Calculated properties

monoclinic C3H5AuClN in P2_1/m, #11, at 8 GPa by revPBE0 → calculated lowest direct band-gap energy E_dir 4.825 eV
Ba5BiAsO2 in Cm, on the lattice of Ba5BiSbO2 by hybrid DFT (HSE06) → calculated lowest direct band-gap energy E_dir 1.656 eV